Simulation summary

wolframite-type MoMgO₄, substitutional Si impurity at the Mg site, Si doping level: 12.5%
functional: MGGAC
net spin magnetic moment per cell: 1.999 Bohr magnetons
highest spin moment of any atom: 0.773 Bohr magnetons

wurtz-stannite GaCd₂AgS₄, substitutional Ti impurity at the Ga site, 1 in every 4 substituted
functional: r2SCAN+rVV10
net spin magnetic moment per cell: 1 Bohr magnetons
highest spin moment of any atom: 0.806 Bohr magnetons

SnMn₂ZnO₆ [R3, No. 146], substitutional Se impurity at the O site (3-fold site), 1 in every 24 substituted
functional: DFT (r2SCAN)
net spin magnetic moment per cell: 32 Bohr magnetons
highest spin moment of any atom: 3.709 Bohr magnetons

Sn₃S₄Se₂, substitutional P impurity at the Se site in a sheet, P doping level: 25%
functional: DFT (r2SCAN)
remark: doubtful
net spin magnetic moment per cell: 0.333 Bohr magnetons
highest spin moment of any atom: 0.084 Bohr magnetons

BeLa3LuS7 [P63], P substituting for S (site 1 of 3), 1 in 14
functional: DFT (PBEsol)
remark: doubtful
net spin magnetic moment per cell: 0.980 Bohr magnetons

ordered Ga₀.₇₅Al₀.₂₅Te₀.₂₅Se₀.₇₅ [P3m1, No. 156], substitutional Br impurity at the Te site (next to 3 Al), 1 in every 6 substituted
functional: mBEEF
remark: doubtful: the moment doesn't fit the electron count, so bands are partly filled on this k-mesh
net spin magnetic moment per cell: 0.587 Bohr magnetons
highest spin moment of any atom: 0.025 Bohr magnetons

triclinic CaGe₂O₅, substitutional Ir impurity at the Ge site (site 3 of 3), 1 in every 8 substituted
functional: DFT (r2SCAN)
net spin magnetic moment per cell: 1 Bohr magnetons
highest spin moment of any atom: 0.439 Bohr magnetons

HfScLuO₅ [Cmc2₁, No. 36], substitutional vanadium impurity at the Hf site, 1 in every 4 substituted
functional: DFT (r2SCAN)
net spin magnetic moment per cell: 1 Bohr magnetons
highest spin moment of any atom: 0.821 Bohr magnetons

Al₂InSc₄N₇ [Cm, No. 8], neutral missing Sc atom (site 4 of 4), cell size N_atoms = 42
functional: DFT (PBEsol)
remark: doubtful
net spin magnetic moment per cell: 0.477 Bohr magnetons
highest spin moment of any atom: 0.088 Bohr magnetons

diamond cubic Si [Fd-3m], Cd substituting for Si, 1 in 54
functional: DFT (PBEsol)
remark: doubtful: the moment doesn't fit the electron count, so bands are partly filled on this k-mesh
net spin magnetic moment per cell: 0.750 Bohr magnetons
highest spin moment of any atom: 0.050 Bohr magnetons

Pd₉CoFe₂ [P4/mmm, No. 123], substitutional Zn impurity at the Co site, 1 in every 4 substituted
functional: r2SCAN+rVV10
net spin magnetic moment per cell: 44.52 Bohr magnetons
highest spin moment of any atom: 3.546 Bohr magnetons

inverse spinel Al₂NiO₄ [Imma, No. 74], neutral missing O atom (next to 2 Al and 2 Ni), cell size N_atoms = 28
functional: SCAN+rVV10
net spin magnetic moment per cell: 8 Bohr magnetons
highest spin moment of any atom: 1.655 Bohr magnetons

Ni₂GeO₄ [Fd3̄m, No. 227], substitutional Se impurity at the Ni site, Se doping level: 12.5%
functional: DFT (r2SCAN)
net spin magnetic moment per cell: 14 Bohr magnetons
highest spin moment of any atom: 1.688 Bohr magnetons

ZnTa2N4 [I41/amd], Li substituting for Zn, 1 in 4
functional: PBEsol+U
remark: doubtful
net spin magnetic moment per cell: 0.321 Bohr magnetons
highest spin moment of any atom: 0.022 Bohr magnetons

CdZn3O4 [Pm], neutral Zn vacancy (site 2 of 6), 32-atom cell
functional: SOGGA
remark: doubtful: the moment doesn't fit the electron count, so bands are partly filled on this k-mesh
net spin magnetic moment per cell: 1.633 Bohr magnetons
highest spin moment of any atom: 0.304 Bohr magnetons

YLa₃O₆ [R3̄, No. 148], substitutional Ca impurity at the La site, 1 in every 12 substituted
functional: r2SCAN+D3(BJ)
net spin magnetic moment per cell: 0.992 Bohr magnetons
highest spin moment of any atom: 0.102 Bohr magnetons

Ba3Hf2MnO9 [P-3m1], neutral H interstitial, 30-atom cell
functional: DFT (PBEsol)
remark: doubtful: the moment doesn't fit the electron count, so bands are partly filled on this k-mesh
net spin magnetic moment per cell: 6.886 Bohr magnetons
highest spin moment of any atom: 3.152 Bohr magnetons

MgCaPO₄F [C2/c, No. 15], neutral missing Ca atom, cell size N_atoms = 32
functional: TM
net spin magnetic moment per cell: 1.999 Bohr magnetons
highest spin moment of any atom: 0.286 Bohr magnetons

MgCs₂H₄ [I4/mmm, No. 139], neutral missing H atom (6-fold site), cell size N_atoms = 63
functional: BEEF-vdW
net spin magnetic moment per cell: 0.999 Bohr magnetons
highest spin moment of any atom: 0.021 Bohr magnetons

rock-salt MgSe, substitutional Ti impurity at the Mg site, 1 in every 16 substituted
functional: HSEsol
net spin magnetic moment per cell: 2 Bohr magnetons
highest spin moment of any atom: 1.576 Bohr magnetons

CsHSe [R3m, No. 160], neutral H interstitial, cell size N_atoms = 36
functional: DFT (PBEsol)
net spin magnetic moment per cell: 1 Bohr magnetons

HfO2 [P42/nmc], W substituting for Hf, 12.5% W
functional: DFT (PBEsol)
net spin magnetic moment per cell: 2 Bohr magnetons
highest spin moment of any atom: 1.046 Bohr magnetons

perovskite YTiO3 [Pnma], Ge substituting for O (4-fold site), 1 in 24
functional: DFT (r2SCAN)
net spin magnetic moment per cell: 6 Bohr magnetons
highest spin moment of any atom: 0.636 Bohr magnetons

TiRuO3 [R-3], neutral Ti vacancy, 40-atom cell
functional: DFT (PBEsol)
net spin magnetic moment per cell: 2 Bohr magnetons
highest spin moment of any atom: 0.692 Bohr magnetons

CrCaP₂O₇ [P1̄, No. 2], neutral antisite Ca on the Cr sublattice, cell size N_atoms = 44
functional: rMS-RPBEl
remark: not the ground state
net spin magnetic moment per cell: 12 Bohr magnetons
highest spin moment of any atom: 3.727 Bohr magnetons

SnHgBaS₄ [Ama2, No. 40], substitutional Nb impurity at the Sn site, 1 in every 4 substituted
functional: r2SCAN+D3(BJ)
net spin magnetic moment per cell: 1 Bohr magnetons
highest spin moment of any atom: 0.460 Bohr magnetons

Al3B3P4As2 [P3m1], neutral As vacancy (4-fold site), 48-atom cell
functional: PBEsol+D3(BJ)
remark: doubtful: the moment doesn't fit the electron count, so bands are partly filled on this k-mesh
net spin magnetic moment per cell: 0.579 Bohr magnetons
highest spin moment of any atom: 0.068 Bohr magnetons

beta-ThNa₂F₆, neutral missing Na atom, cell size N_atoms = 27
functional: r2SCAN+D3(BJ)
net spin magnetic moment per cell: 1 Bohr magnetons
highest spin moment of any atom: 0.088 Bohr magnetons

diaboleite (H₄Pb₂CuO₄Cl₂), substitutional Se impurity at the Cl site (1-fold site), 1 in every 4 substituted
functional: DFT (PBEsol)
net spin magnetic moment per cell: 2.999 Bohr magnetons
highest spin moment of any atom: 0.726 Bohr magnetons

K₄HClBr₂ [P2/m, No. 10], substitutional S impurity at the Cl site, 1 in every 4 substituted
functional: DFT (PBEsol)
net spin magnetic moment per cell: 1 Bohr magnetons

Mg₃BN₃ [P4/mmm, No. 123], substitutional P impurity at the B site, 1 in every 8 substituted
functional: DFT-LDA
remark: doubtful
net spin magnetic moment per cell: 0.000 Bohr magnetons

Ba₂SiS₄ [P2₁/m, No. 11], substitutional Ga impurity at the Si site, 1 in every 4 substituted
functional: r2SCAN+D4
remark: doubtful
net spin magnetic moment per cell: 1 Bohr magnetons